DFT results

MgSeO4 (I-4, No. 82); r²SCAN; density: 2.509 g/cm³; mean distance to the nearest neighbour: 1.693 Å; lattice constant a: 5.354 Å; lattice constant c: 7.726 Å; shortest distance from Mg to another atom: 1.939 Å